First-principles data

- Ti(NMe2)4 adsorbed on amorphous InGaZnO4 with 6.9 OH per nm², coverage 0.86 per nm², intact: r²SCAN+rVV10 (remark: one small patch, and a learned potential made the glass; the surface is metastable, as it has a lower form) minimum Ti-O distance between adsorbate Ti and surface O 2.07 Å, minimum N-Ga distance between adsorbate N and surface Ga 1.99 Å, O-H(surf)···N hydrogen bond length (shortest, H···N) 1.88 Å, largest adsorption-induced change in Ti-N bond length 0.257 Å, largest adsorption-induced change in C-N bond length 0.025 Å, largest adsorption-induced change in C-H bond length -0.012 Å
- Ag_Nb in the outermost atomic layer of Nb(110): r²SCAN+rVV10 on rescaled rev-vdW-DF2 geometries (remark: the same calculation in rev-vdW-DF2 missed its lab check on pure metals) Ag_Nb defect formation energy with chemical potentials from solid Ag and solid Nb -0.05 eV, impurity segregation energy, E(this site) − E(same site type 4.6 Å deep) -0.55 eV
- gas-phase dissociation SiMe2I → SiMeI + CH3: ωB97M-V//ωB97X-D3(BJ) (remark: not checked against measurements) bond cleavage energy at 0 K 2.32 eV
- antiparallel bilayer HfSe₂ sliding from AbC AcB to AbC BaC stacking, +2% in-plane biaxial strain, sites labeled bottom to top, uppercase for anions and lowercase for cations: rev-vdW-DF2 (remark: the same calculation in r2SCAN+rVV10 missed its lab check; sensitive to the choice of valence shells) shear soliton width (Frenkel-Kontorova model) 4.37 nm
- zinc-blende GaP, Cl-on-P substitution, charge state +2, free-carrier scattering neglected: HSE06 (partly with r²SCAN force constants) + T-matrix and Boltzmann transport (remark: the same calculation in r2SCAN missed its lab check on dopants that give free carriers; the defect's scattering is probably a little low) concentration of defects at which the phonon thermal conductivity at 300 K falls by 10% 1.1e+18 cm^-3, concentration of defects at which the phonon thermal conductivity at 300 K falls by 50% 2.7e+19 cm^-3
- Al(CH₃)F₂ on Al/Co-terminated CoAl(110): rev-vdW-DF2 (remark: this method missed its lab check on binding energies; some starts fell apart, so it may be short-lived) ΔG of adsorption at 200 °C and a pressure of 10 Pa, harmonic adsorbate model -0.33 eV, ΔG of adsorption at 300 °C and a pressure of 10 Pa, harmonic adsorbate model -0.06 eV, ΔG of adsorption at 400 °C and a pressure of 10 Pa, harmonic adsorbate model 0.20 eV
- gas-phase dissociative electron attachment e⁻ + Si(O)MeCl → Si(O)Me⁻ + Cl: B2GP-PLYP-D3(BJ)//ωB97X-D3(BJ) (remark: not checked against measurements) thermochemical reaction threshold ΔE(0 K) 2.70 eV
- the reaction CH2CO* + O* → CHCO* + OH* on Ru(10-15): RPBE//rev-vdW-DF2 (remark: not checked against measurements) energy of reaction with all species adsorbed separately -0.02 eV
- methylated amorphous SiO₂ with 2.8 × 10¹⁴ Si-CH₃/cm² and 1.4 × 10¹⁴ OH/cm² (SiOCH model), reaction Hacac → acac* + H* (by O-H scission, opening one of the surface's Si-O bonds; Hacac = acetylacetone (enol)), 1.45 nm² of surface per supercell: r²SCAN+rVV10 (remark: one patch of a glass that a learned potential made; the slab may have a lower form) H-O distance of the bond formed in the reaction, in the product geometry 0.96 Å, O-Si distance of the bond formed in the reaction, in the product geometry 1.74 Å
- β-Si₃N₄, interstitial Pt, charge -1, spin 1/2, about C3h symmetry, nucleus: N with 3 Si at 1.74 to 1.77 Å, 2.55 Å from the atom with the most spin, mean of 3 alike: HSE06 hybrid DFT (remark: this charge is never the stable one) atomic p spin population ρp (PAW sphere) 0.053 electrons
- h-BN, C-on-B substitution, at the measured lattice, charge 0, spin 1/2, about C3v symmetry, nucleus: C with 3 N at 1.41 Å, part of the defect and with the most spin: r²SCAN on HSE06 geometries spin density integrated over the atom's Voronoi cell 0.566 electrons
- gas-phase dissociative ionization e⁻ + InCl2(dmae) → InCl2⁺ + dmae + 2 e⁻, dmae: 2-dimethylaminoethoxo: r²SCAN-D4//ωB97X-D3(BJ) (remark: not checked against measurements) thermochemical reaction threshold ΔE(0 K) 11.81 eV
- a-In–Ga–Zn–O with cation ratio In:Ga:Zn = 5:1:6, In atom (with a share of the trapped electrons; neighbours O at 2.18, 2.19 and 2.21 Å; nearest metal Zn at 2.62 Å; 5.62 Å from the defect) at interstitial H (charge -1; as a hydroxyl; nearest metals Zn at 2.3 Å, Zn at 2.3 Å, Zn at 2.5 Å, In at 2.6 Å and Ga at 2.7 Å): HSE06 on r²SCAN geometries (remark: such values missed their lab check, which had only other elements; a learned potential made the glass; it may ionize in a larger cell; metals trap two of the electrons, and in HSE06 such forms are almost never as stable as charge +1; includes a lasting rearrangement of the glass) nuclear quadrupole interaction constant C_Q(¹¹⁵In) 328 MHz, quadrupolar asymmetry parameter ηQ 0.60
- adsorbed BF₃ on a fluorinated wz-ZnO (101̄0) surface carrying 11.9 F atoms per nm², not dissociated, surface concentration 0.75E14 cm-2: RPBE-D3//r²SCAN+rVV10 (remark: not checked against measurements; the surface is metastable, as it has a lower form) E_ads (negative for stable adsorption) -0.44 eV
- Y-doped polar orthorhombic ZrO₂ (Pca2₁) with Y on 6.25% of cation sites and charge-compensating vacancies on 1.56% of O sites, epitaxially strained to the (111) plane of the polar phase at -2% biaxial strain, in its own lowest-energy orientation, single Zr₃₀Y₂O₆₃ SQS: r2SCAN meta-GGA (remark: not checked against measurements) energy relative to the polar o-phase (Pca2_1) film -0.7 meV per formula unit
- the gas-phase ligand exchange CrO2Cl2 + Si2H6 → CrH(O)2Cl + SiH3SiH2Cl: ωB97M-V//ωB97X-D3(BJ) (remark: not checked against measurements; a species has a lower, rearranged form) 298 K reaction enthalpy -12.4 kJ mol⁻¹, Gibbs free energy of the products relative to the reactants at 100 °C and 1 bar -22.2 kJ mol⁻¹, Gibbs free energy of the products relative to the reactants at 200 °C and 1 bar -24.7 kJ mol⁻¹, Gibbs free energy of the products relative to the reactants at 300 °C and 1 bar -27.0 kJ mol⁻¹, Gibbs free energy of the products relative to the reactants at 400 °C and 1 bar -29.4 kJ mol⁻¹
- bixbyite In₂O₃ (space group Ia3̄, no. 206), Ti–vacancy defect pair (Ti_In–V_In), charge -1, spin 1/2, on the In site with 6 O at a mean 2.18 Å and the In site with 6 O at a mean 2.19 Å, about C1 symmetry, nucleus: In with 6 O at 2.10 to 2.27 Å, 2.27 Å from the atom with the most spin: PBEsol on HSE06 geometries (remark: this charge is never the stable one) ¹¹⁵In nuclear quadrupole coupling constant -97.3 MHz, spin density integrated over the atom's Voronoi cell -0.006 electrons
- molybdenite (MoS₂) (space group P6₃/mmc, no. 194), P–H defect pair (P_S–Hᵢ), 2H polytype, at the measured lattice, charge 0, C3v symmetry, local vibrational mode: the highest of 2, mainly a stretch of P-H: GGA-PBEsol mode frequency (harmonic) 2332 cm⁻¹
- gas-phase dissociative electron attachment e⁻ + SH(NEtMe) → S(NEtMe)⁻ + H: PBE0-D3(BJ)//ωB97X-D3(BJ) (remark: not checked against measurements) thermochemical reaction threshold ΔE(0 K) 1.70 eV
- wurtzite AlN with 8.33% Hf on the cation sublattice and 8.33% C on the anion sublattice, cell and ions relaxed to zero stress, single Al₄₄Hf₄C₄N₄₄ SQS cell: GGA-PBEsol (remark: the same calculation in r2SCAN+rVV10 missed its lab check) high-frequency dielectric constant perpendicular to the c axis 5.09, out-of-plane optical dielectric constant (parallel to c) 5.50
- gas-phase reaction CoCp(CO) + Si(NH2)(OSiH3)3 → CoH(NHSi(OSiH3)3)Cp(CO), second reactant: a molecular model of an amino group on oxide; surface modeled: silicon oxynitride: ωB97X-D3(BJ) transition-state entropy relative to the separated reactants at 298 K and 1 bar for the triplet pathway -200.8 J/(mol K), zero-point energy contribution to the activation enthalpy relative to the separated reactants on the triplet pathway -9.7 kJ mol⁻¹
- w-GaN:Sc with Sc at 50% of cation sites, filling adjacent (0001) cation layers successively, fully relaxed Ga₂₄Sc₂₄N₄₈ supercell, single-domain: GGA-PBEsol (remark: not checked against measurements) stiffness tensor element c11 260 GPa, stiffness tensor element c12 115 GPa, stiffness tensor element c13 117 GPa, stiffness tensor element c33 230 GPa, stiffness tensor element c44 55 GPa
- freestanding (011)-oriented monoclinic ZrO₂ (P21/c) thin film with a thickness of 8 cation layers, 1 O per face in a 38 Å² surface unit cell, each replaced with 2 Cl: PBEsol on r²SCAN+rVV10 geometries (remark: not checked against measurements) E_surf (mean of both faces, relative to the crystal and free HCl and H2O at 0 K) 0.45 J/m2, energy with respect to the bulk monoclinic (P21/c) phase and isolated HCl and H₂O molecules at 0 K 132.8 meV per cation, energy of the exchange reaction between the bare film and HCl, evolving H₂O, per O replaced by 2 Cl (negative if exothermic) -2.466 eV, magnitude of the vacuum-level offset between the two faces 0.00 eV
- monoclinic (P21/c) Hf0.5Zr0.5O2 with Mg on 6.25% of the cation sites and compensating vacancies on 3.12% of the O sites, clamped to the polar phase's (111) plane at +2% biaxial strain, in its own lowest orientation, one quasi-random Hf15Zr15Mg2O62 cell: r²SCAN+rVV10 effective CN of O 3.4, average length of bonds to O 2.124 Å
- hydroxylated monoclinic HfO₂(1̄11) at 2.3 terminal and 2.3 bridging OH per 100 Å², after adsorbing 3.1 HCl per 100 Å², reaction HCl(g) → HCl(surface, split or whole), periodic surface cell, 1.31 nm² in area: RPBE//r²SCAN+rVV10 (remark: not checked against measurements; a rebuilt layer, which a real surface needn't reach) coverage-averaged reaction energy, 0 → this coverage -1.05 eV, average reaction energy from 1.5 per nm² to this coverage -0.90 eV
- *CH₃CHOH → *CH₂CHOH + *H over Ir(111): harmonic transition-state theory on optB88-vdW//rev-vdW-DF2 (remark: the same calculation in rev-vdW-DF2 missed its lab check on barriers) decadic logarithm of the forward rate coefficient in s⁻¹ at 200 °C 6.5, decadic logarithm of the forward rate coefficient in s⁻¹ at 300 °C 7.6, decadic logarithm of the forward rate coefficient in s⁻¹ at 400 °C 8.3, log₁₀(k_−1/s⁻¹), reverse step, per site with θ = 1 for each reacting adsorbate, T = 300 °C 5.9
- gaseous di-sec-butylamine (HNsBu2), C atom (bonded to H, N and 2 C; one of 2 alike), free molecule: r²SCAN+rVV10 length of the C–H bond 1.10 Å, length of the C–N bond 1.47 Å, C–C bond length 1.53 Å
- an adlayer of OH on Si-terminated TiSi(210) (axes b < c < a), 0.97 nm² cell: optB88-vdW//rev-vdW-DF2 (remark: not checked against measurements) average formation energy per adsorbate with respect to H₂O and H₂ gases, 1.0 adsorbates/nm² -1.07 eV, average formation energy per adsorbate with respect to H₂O and H₂ gases, 4.1 adsorbates/nm² -1.04 eV, average formation energy per adsorbate with respect to H₂O and H₂ gases, 6.2 adsorbates/nm² -1.03 eV
- pair of neutral K and Os atoms in vacuum, lowest state found, repulsive part of V(R), classical collision of moving Os with stationary K, lab-frame projectile energy: scalar-relativistic r²SCAN (remark: not checked against measurements) Sn(E = 587 eV) 693 eV Å², Sn(E = 1760 eV) 1310 eV Å², Sn(E = 5865 eV) 2430 eV Å², Sn(E = 17596 eV) 3790 eV Å²
- pristine MgO (100) facet, C atom (bonded to 3 H and N; one of 6 alike) of intact adsorbed ZrCp(NMe2)3, adsorbate coverage of 0.71 per nm²: HSE06 ΔSCF on r²SCAN+rVV10 geometries (remark: its lab check passed, but had no case like this; a bond of the surface opens) C 1s core-level binding energy (CLBE, from the surface's pre-adsorption vacuum level, aligned to one measured peak) 290.03 eV
- KTaO₃ perovskite, (001) film at 0% biaxial strain, space group Pm-3m, pseudocubic axes a ≤ b: PBEsol on r²SCAN+rVV10 geometries (remark: not checked against measurements) average Born effective charge of K along the a axis 1.15 e, mean potassium dynamical effective charge along the b axis 1.15 e, Born effective charge along c averaged over all K ions 1.15 e, average Born effective charge of Ta along the a axis 8.75 e, mean tantalum dynamical effective charge along the b axis 8.75 e, Born effective charge along c averaged over all Ta ions 8.75 e
- gas-phase reaction AlMe2(SiH3) → AlMe2 + SiH3: ωB97M(2)//PBE0-D3(BJ) (remark: not checked against measurements) bond-breaking enthalpy at 298 K 295.3 kJ mol⁻¹